| Formula | Space group | System | Theory | Remark | Result |
|---|---|---|---|---|---|
| beta-Ga$_2$O$_3$ | - | carbon-hafnium pair (C$_{\mathrm{O}}$–Hf$_{\mathrm{Ga}}$), charge -1, at a 6-fold site of Ga and a 4-fold site of O, C1 symmetry, local vibrational mode: the only one, mainly a stretch of Ga-C | PBEsol at r2SCAN's lattice | its lab check passed, but had no case like this | harmonic frequency 909 1/cm |
| tetragonal (P42/nmc) HfO2 with Sm on 12.5% of the cation sites and compensating vacancies on 3.12% of the O sites | - | stress-free, one quasi-random Hf28Sm4O62 cell | DFT-PBEsol | the same calculation in r2SCAN+rVV10 missed its lab check; the tetragonal cell is distorted, and is tetragonal only on average; nearer to cubic than to tetragonal | relative energy (polar Pca2_1 phase = 0) -15.6 meV per formula unit |
| amorphous HfO$_2$ sandwiched between TiN(001) electrodes, with extra oxygen at an areal density of 5.2 atoms/nm² | - | interface (1) | DFT-r2SCAN | one small model of the interface; the same calculation in HSE06 failed its lab check | E$_{CBM}$(oxide) − E$_F$ 2.38 eV |
| TiF$_4$ + Si$_2$H$_6$ → TiHF$_3$ + SiH$_3$SiH$_2$F TS (ligand exchange, gas phase) | - | reaction path with spin multiplicity 1 | ωB97X-D3(BJ) | - | imaginary frequency ν‡ (absolute value) 267 1/cm; Ti–Si distance for the extra bond between the two reactants 2.91 Å; Mayer bond order of the extra titanium–silicon bond connecting the two reactant fragments 0.25; Hirshfeld charge of the first reactant fragment -0.07 e |
| monoclinic As$_2$Se$_3$ | C2/m | substitutional phosphorus on the arsenic site (P$_{\mathrm{As}}$), Wyckoff letter i, multiplicity 4, bonded to 3 Se, mean bond length 2.47 Å | DFT-HSE06 | a charge may not be stable; the carriers may be the host's own; this method missed its lab check | ε(2-/4-) − E$_v$ 0.94 eV; E$_c$ − ε(2-/4-) 0.08 eV |
| hydroxylated wurtzite ZnO(0001), with 5.6 bridging OH per nm² | - | band of the bend of OH bonded to three Zn (mixed with the bend of OH bonded to Mo and Zn; the lower in wavenumber of 2 such; one mode per cell) at the reacting site after the step O-H* + MoO2Cl2 → O-MoO2Cl* + HCl, 1.1 nm² cell | DFT-PBEsol | such values missed their lab check in r2SCAN+rVV10; the slab has an unscreened polarization field; the product may have lower forms | harmonic vibrational frequency 489 1/cm |
| otherwise H-terminated Si(001)-(2×1) | - | reaction SiH3Cl(g) → SiH3* + Cl* (dissociative adsorption) at neighbouring atoms of two dimers in one row (bare Ge and bare Ge), slab model with a 2.36 nm² lateral cell | transition-state theory on rev-vdW-DF2//r2SCAN+rVV10 | r2SCAN+rVV10 missed its lab check on barriers | lg(k/s⁻¹), adsorbed state → TS, at 800 °C 11.3; lg(k/s⁻¹), adsorbed state → TS, at 1000 °C 11.3 |
| clean Si(001)-(2×1) | - | reaction Si2Cl6(g) → SiCl3* + SiCl3* (dissociative adsorption; the two halves go to the two atoms of one dimer) at whichever two nearby dimer atoms give the lowest path (bare Si and bare Si), slab model with a 2.36 nm² lateral cell | r2SCAN+rVV10 | not checked against measurements | energy of reaction, from isolated reactants to product -2.91 eV |
| O_Se in free-standing monolayer penta-PdSe$_2$ | - | - | r2SCAN+rVV10 | - | q at E$_F$ = E$_{VBM}$ + E$_g$/2 0.00 e |
| amorphous In-Ga-Zn oxide (In:Ga:Zn = 1:3:2) | - | Ga atom (bonded to 4 O; 2.39 Å from the defect) at interstitial H (charge -1; as H on metal; nearest metals Ga at 1.6 Å, Ga at 2.4 Å, Zn at 2.4 Å, Ga at 2.8 Å and Zn at 2.9 Å) | LAK on r2SCAN geometries | such values missed their lab check; a learned potential made the glass; usually not the lowest form at this charge; includes a lasting rearrangement of the glass | NQCC C_Q for Ga-71 22.0 MHz |
| gas-phase reaction TiF3 → TiF2 + F | - | - | optB88-vdW//PBE0-D3(BJ) | - | ΔH_298K of reaction 646.0 kJ/mol |
| fcc Ir symmetric tilt Σ5 (310)/[001] GB with Al solute | - | one segregated atom for every 0.94 nm² of boundary | DFT-r2SCAN | not checked against measurements | free-surface segregation energy, ΔE$_{seg}$^FS, relative to substitutional solute in bulk Ir, for the lowest-energy site on either fracture surface (negative = segregation favored) -0.89 eV |